DFT results

At the r2SCAN molecular dynamics level, the recoil ejection of CuCl from the surface of clean Cu(100) + 7.9 Cl/nm² (CuCl incl. shared ligands, outward surface-normal recoil of 6.533 eV (one trajectory), 8 Cu-Cu, 1 Cu-Cl, 3 Cl-Cu surface bonds, Cu 1.66 Å below the top atom, 1.01 nm² cell, 0 K) shows a force pulling the CuCl back (at 15.45 fs) of 2.25 eV/Å, a force pulling the CuCl back (at 31.66 fs) of 1.87 eV/Å, a force pulling the CuCl back (at 48.14 fs) of 0.91 eV/Å, a force pulling the CuCl back (at 68.43 fs) of 0.73 eV/Å, a force pulling the CuCl back (at 85.9 fs) of 0.89 eV/Å and a force pulling the CuCl back (at 107.22 fs) of 0.83 eV/Å.